{"compound": "strontium dichromate", "space_group": "P42/nmc, #137", "method": "DFT-r2SCAN", "E_f [eV atom⁻¹]": -2.21}
{"compound": "ZrCuCd", "space_group": "P4/nmm, #129", "method": "DFT-r2SCAN", "E_f [eV atom⁻¹]": -0.10}
{"compound": "Ge(TeO3)2", "space_group": "P21/c, #14", "method": "r2SCAN+rVV10", "E_f [eV atom⁻¹]": -1.37}
{"compound": "Mn6Ga29", "space_group": "P-1, #2", "method": "DFT-r2SCAN", "E_f [eV atom⁻¹]": -0.07}
{"compound": "Rb2SnTe5", "space_group": "I4/mcm", "method": "r2SCAN+rVV10", "E_f [eV atom⁻¹]": -0.66}
{"compound": "Y2Ni21B6", "space_group": "Fm-3m, #225", "method": "DFT-r2SCAN", "E_f [eV atom⁻¹]": -0.31}
{"compound": "HfTi7O16", "space_group": "Imm2", "system": "no spin", "method": "r2SCANh", "E_f [eV atom⁻¹]": -3.40}
{"compound": "RbAuSe", "space_group": "Cmcm", "method": "r2SCAN+rVV10", "E_f [eV atom⁻¹]": -0.82}
{"compound": "AgCu2AsS4", "space_group": "I-42m, #121", "method": "DFT-r2SCAN", "E_f [eV atom⁻¹]": -0.24}
{"compound": "NaCa9Ti9TaSi10O50", "space_group": "P1, #1", "method": "r2SCAN+U", "E_f [eV atom⁻¹]": -3.34}
{"compound": "Zn2InPN4", "space_group": "Pmn21, #31", "method": "r2SCAN+rVV10", "E_f [eV atom⁻¹]": -0.51}
{"compound": "ScNbP", "space_group": "Pnma", "method": "DFT (LDA)", "E_f [eV atom⁻¹]": -1.17}